First-principles data

Compound & System & Method & Remark & Area share of the (110) faces [%] & Area share of the (101) faces [%] & Area share of the (100) faces [%] & Area share of the (001) faces [%] \\
\hline
Wulff shape of rutile (P42/mnm) GeO2 & bare, built from the faces (001), (100), (101), (110) & r²SCAN+rVV10 & not checked against measurements & 35 & 36 & 29 & 0.0 \\